Calculated properties

| crystal | symmetry | case | functional | remark | result |
|---|---|---|---|---|---|
| Au5In | P2/m | neutral gold-site vacancy (site 2 of 3), 36-site supercell, μ_Au at the Au-rich limit | DFT (r2SCAN) | - | E_form 0.24 eV |
| TaBSe | R-3m | 2D slab, 2 layers thick | rVV10 | doubtful | cleaving energy 0.57 J/m^2 |